Q: What does r2SCAN meta-GGA give for BaIr2B2 (Fddd)?
A: The electronic density of states at the Fermi level N(E_F) is 0.22 per eV per atom.

Q: What does r2SCAN meta-GGA give for SmNiP (P63/mmc)?
A: The mean Bader charge on samarium atoms is 1.63 e, the mean Bader charge on nickel atoms is -0.41 e and the mean Bader charge on phosphorus atoms is -1.21 e.

Task: estimate the r²SCAN+rVV10 result for Sr2Rh3Bi4 intermetallic (No. 69).
Answer: D(E_F) with spin-orbit interaction 0.46 per eV per atom

Q: What does r2SCAN meta-GGA give for CaLaPd4Si4 (calcium lanthanum palladium silicide) (No. 123)?
A: The imaginary part of the interband dielectric function at 3 eV is 7.4 and the imaginary part of the interband dielectric function at 5 eV is 7.3.

Task: estimate the r2SCAN meta-GGA result for Y6PdGe2 (yttrium palladium germanide) (No. 189).
Answer: number of 4p electrons per germanium atom in filled states 3.3 and occupied Ge 4p band centre relative to E_F -1.94 eV

Task: estimate the r2SCAN meta-GGA result for AgIrF5 (silver iridium fluoride) (No. 15).
Answer: mean atomic volume 15.7 Å3/atom

Q: What does r²SCAN+rVV10 give for CsAgZrS3 (cesium silver zirconium sulfide) (No. 11)?
A: The V_zz(Zr) is -5.15 ×10²¹ V/m², the EFG asymmetry parameter η at the Zr site is 0.68, the Zr NQCC (absolute value) is 21.9 MHz and the highest ν_NQR(Zr) is 6.11 MHz.

Task: estimate the r2SCAN meta-GGA result for Ca3In2N4 (calcium indium nitride) (No. 15).
Answer: effective electron mass at 12° to the ab-plane normal 0.18 m_0 and effective electron mass m*_e (⊥ to that direction) 0.25 m_0

Q: What does r2SCAN meta-GGA give for LiPu(HF2)2F2 (No. 14)?
A: The calculated E_g is 1.08 eV.

Task: estimate the r2SCAN meta-GGA result for Ni6ZnAl5 intermetallic (No. 65).
Answer: modulus of elasticity in shear 75.5 GPa, modulus of elasticity in tension 198 GPa, Poisson's coefficient ν 0.31, volumetric mass density 6.53 g/cc, B 175 GPa and universal anisotropy index A^U 2.8

Q: What does r²SCAN+rVV10 give for BaCeAgTe2Se (No. 63)?
A: The mean Bader charge on silver atoms is 0.07 e, the mean Bader charge on barium atoms is 1.44 e, the mean Bader charge on cerium atoms is 1.72 e, the mean Bader charge on tellurium atoms is -1.06 e and the mean Bader charge on selenium atoms is -1.10 e.

Q: What does r2SCAN meta-GGA give for Y2Cu intermetallic (No. 62)?
A: The modulus of elasticity in shear is 22.0 GPa, the modulus of elasticity in tension is 58.4 GPa, the Poisson's coefficient ν is 0.33, the volumetric mass density is 5.39 g/cc, the B is 56.1 GPa and the universal anisotropy index A^U is 1.9.

Task: estimate the r2SCAN meta-GGA result for BaZn2Ge2 (barium zinc germanide) (No. 129).
Answer: mean Bader charge on barium atoms 1.24 e, mean Bader charge on zinc atoms 0.10 e and mean Bader charge on germanium atoms -0.71 e

Q: What does r²SCAN+rVV10 give for Sr2SnBiP (strontium tin bismuth phosphide) (No. 11)?
A: The hull distance is 54 meV per atom, the cohesive energy of the solid is 3.58 eV atom⁻¹, the volumetric mass density is 5.23 g/cc and the ΔH_f (incl. SOC) is -0.884 eV atom⁻¹.

Task: estimate the r²SCAN+rVV10 result for Ce4C2IBr4 (No. 12).
Answer: Ce-5d N(E_F) per eV per Ce atom 0.25, Ce-4f N(E_F) per eV per Ce atom 0.13, C-2p N(E_F) per eV per C atom 0.012, I-5p N(E_F) per eV per I atom 0.013 and Br-4p N(E_F) per eV per Br atom 0.014

Task: estimate the HSE06 hybrid DFT result for CsDyTe4 (cesium dysprosium telluride) (No. 125) (remark: 4f levels left out).
Answer: calculated E_g 0.68 eV

Task: estimate the r²SCAN+rVV10 result for OsBrCl6 (No. 15).
Answer: hole effective mass at 11° from [101] 6.8 m_0, hole effective mass along the b axis 21 m_0 and hole effective mass at 8° from [10−1] 26 m_0

Task: estimate the r2SCAN meta-GGA result for Sr2PdAg3Sn4 (P-4m2).
Answer: 450 nm reflectance 38 %, 550 nm reflectance 56 %, 633 nm reflectance 67 % and 650 nm reflectance 69 %

Q: What does r²SCAN+U give for Ba2FeSnO6 (barium iron tin oxide) (No. 225)?
A: The highest ν_NQR(O) is 2.33 MHz.

Q: What does r²SCAN+rVV10 shifted to the HSE06 gap give for Rb2SnSeS2 (No. 12)?
A: The refractive index in the long-wavelength limit is 2.02, the optical dielectric constant is 4.08, the real refractive index (589 nm) is 2.12, the optical anisotropy Δn in the long-wavelength limit is 0.168, the optical birefringence at 589 nm is 0.203 and the constringence is 14.

Task: estimate the r2SCAN meta-GGA result for ZnTiNb2O8 (zinc titanium niobium oxide) (No. 3).
Answer: conduction-band effective mass 6° off the bc-plane normal 1.4 m_0, effective electron mass at 6° to the c direction 9.2 m_0 and electron mass parallel to the b-axis 31 m_0

Q: What does r2SCAN meta-GGA give for Co(IO3)2 (cobalt iodate) (No. 4)?
A: The hull distance is 17 meV per atom, the cohesive energy of the solid is 3.22 eV atom⁻¹, the volumetric mass density is 5.12 g/cc and the ΔH_f (incl. SOC) is -0.508 eV atom⁻¹.
In the lab, Co(IO3)2 (phase not stated) shows a density of 4.931 g/cm³ (298 K) and a formation enthalpy of -520.2 kJ/mol (298.15 K).

Q: What does r2SCAN meta-GGA give for CaAg2Ge (Cmc21)?
A: The imaginary part of the interband dielectric function at 0.5 eV is 15, the imaginary part of the interband dielectric function at 0.75 eV is 12, the imaginary part of the interband dielectric function at 1 eV is 13, the imaginary part of the interband dielectric function at 1.25 eV is 24, the imaginary part of the interband dielectric function at 1.5 eV is 35 and the imaginary part of the interband dielectric function at 2 eV is 22.

Task: estimate the r²SCAN+rVV10 result for C4H6ClLiO6 (No. 2).
Answer: hole mass 17° off the a-axis 22 m_0 and hole effective mass at 11° from [1−1−1] 36 m_0